{"compound": "trigonal Co2Ni7(11-20) slab", "space_group": "P-31m", "system": "8.5 Å film", "method": "LDA", "magnetic moment [μB/atom]": 0.9}
{"compound": "rhombohedral Mn2Fe4Co", "space_group": "R3m", "method": "r²SCAN", "lattice constant a [Å]": 2.636, "lattice constant c [Å]": 44.12, "density [g/cm³]": 7.359, "mean distance to the nearest neighbour [Å]": 2.557, "shortest distance between two atoms [Å]": 2.466}
{"compound": "tetragonal Ba4SrCa3", "space_group": "P4/mmm", "system": "substitutional Zr on the Sr site, 1 in 4", "method": "r²SCAN", "lattice constant a [Å]": 6.765, "lattice constant c [Å]": 9.416, "mean distance from the doped site to its 8 nearest neighbours [Å]": 3.861, "change in volume per atom [%]": -3.990}
{"compound": "orthorhombic Sn4Cd4S4Te3Se", "space_group": "Fmm2", "method": "r²SCAN", "density [g/cm³]": 6.039, "mean distance to the nearest neighbour [Å]": 2.789, "lattice constant a [Å]": 8.361, "lattice constant b [Å]": 11.74, "lattice constant c [Å]": 16.98, "mean distance from Se to its 6 nearest neighbours [Å]": 3.025}
{"compound": "orthorhombic LaPt2Ge(100) slab", "space_group": "Pnma", "system": "11.4 Å film", "method": "r²SCAN+SOC", "work function [eV]": 4.6}
{"compound": "tetragonal Ba2LaNbO6", "space_group": "I4/m", "system": "neutral vacancy on the La sublattice, 40-atom cell", "method": "PBEsol", "mean outward shift of the defect site's first shell of neighbours [Å]": 0.006, "largest shift of a host atom [Å]": 0.637}
{"compound": "monoclinic Ba4LaRu3O12", "space_group": "C2/m", "system": "substitutional Mn on the Ru site (site 1 of 2), 1 in 6", "method": "r²SCAN", "substitution energy [eV]": -2.9}
{"compound": "cubic FeCoGaSi", "space_group": "F-43m", "method": "PBEsol", "bulk modulus [GPa]": 229}
{"compound": "orthorhombic NiPd3Au2Zn2", "space_group": "Fmmm", "method": "SevenNet-l3i5 (machine-learned potential)", "shear modulus (Hill average) [GPa]": 42.74, "Young's modulus (Hill average) [GPa]": 117.3, "highest zone-centre vibration of the computed cell [cm⁻¹]": 218.7, "Poisson's ratio (Hill average)": 0.372, "longitudinal speed of sound in a polycrystal [km/s]": 4.122, "transverse speed of sound in a polycrystal [km/s]": 1.863}
{"compound": "Sr3AsSb", "space_group": "Pmmn", "method": "HSE06", "theoretical smallest direct gap [eV]": 1.459}
{"compound": "Ba3ZrTa2O9", "space_group": "P4/mmm", "system": "neutral O vacancy (site 3 of 4), 30-atom cell", "method": "r²SCAN", "mean outward shift of the defect site's first shell of neighbours [Å]": -0.004, "largest shift of a host atom [Å]": 0.013}
{"compound": "orthorhombic Rb2Au2SeTe(010) slab", "space_group": "Amm2", "system": "14.0 Å film", "method": "HSEsol", "remark": "doubtful: it includes the strain energy of another functional's geometry", "surface energy [J/m2]": 0.1}
{"compound": "orthorhombic Nb3W3Mo2(010) slab", "space_group": "Immm", "system": "9.0 Å film", "method": "r²SCAN", "surface energy [J/m2]": 2.9}
{"compound": "tetragonal BaAu2GaGe", "space_group": "I-4m2", "system": "substitutional In on the Ga site, 11.1% In", "method": "r²SCAN", "density of states within about 0.4 eV of the Fermi level [states/eV per atom]": 0.443}
{"compound": "La2Ir5Ni5", "space_group": "Pmmm", "system": "Cu substituting for Ir (next to 4 Ir and 4 Ni), 1 in 10", "method": "PBEsol", "density of states within about 0.4 eV of the Fermi level [states/eV per atom]": 0.968}
{"compound": "La3Pd2NiSn3", "space_group": "P31m", "system": "Al substituting for Sn, 1 in 9", "method": "HSE06", "density of states within about 0.4 eV of the Fermi level [states/eV per atom]": 0.275}
{"compound": "monoclinic W3ReS2Se6", "space_group": "Pm", "method": "HSE06+D3(BJ)", "density of states within about 0.4 eV of the Fermi level [states/eV per atom]": 0.155}
{"compound": "monoclinic RbAg3Te2(110) slab", "space_group": "C2/m", "system": "13.0 Å film", "method": "HSE06", "ionization potential [eV]": 4.4}
{"compound": "trigonal BeCdSSe", "space_group": "P3m1", "method": "r²SCAN", "electron effective mass [m_e]": 0.19}
{"compound": "hexagonal InGaSeTe", "space_group": "P6_3mc", "system": "sheet, 2 layers", "method": "rVV10", "remark": "doubtful", "electron affinity [eV]": 5.0}
{"compound": "tetragonal HgZn5Te6", "space_group": "P-4m2", "system": "neutral vacancy on the Te sublattice (site 2 of 3), 24-atom cell, from the pure elements", "method": "r²SCAN+D3(BJ)-ATM", "formation energy [eV]": 3.1}
{"compound": "Ni3PtPd3Al", "space_group": "C2/c", "method": "EAM (force field)", "volume [Å³/atom]": 14}
{"compound": "rhombohedral Hf2ZrCr2N5", "space_group": "R-3m", "system": "neutral Hf on the Cr site, 40-atom cell, from the pure elements", "method": "r²SCAN", "formation energy [eV]": -2.5}
{"compound": "Sr3Ca3Sn2Si", "space_group": "P-62c", "method": "r²SCAN", "formation energy [eV/atom]": -0.7}